Calculated properties

Zr5Ti4Ir4 (space group I4/m)
functional: DFT-LDA
remark: doubtful: it includes the strain energy of another functional's geometry
E_form: -0.6 eV atom⁻¹